* gaseous CHF2O⁻, anion of: difluoromethoxy radical: ωB97M-V//ωB97X-D3(BJ) 2S+1 (ground state) 1
* grain boundary diffusion of Au along the Σ5 (210)[001] symmetric tilt grain boundary in fcc Cu: GGA-PBEsol (remark: the same calculation in r2SCAN missed its lab check) segregation energy relative to the most stable site in bulk Cu (negative = favourable) -0.58 eV